ZrN₂ (I4/mcm) by r2SCAN meta-GGA => volume 10.0 Å³ per atom
Cr₂GeO₆(110) (Cmmm) by r2SCAN meta-GGA => surface energy 1.20 J/m²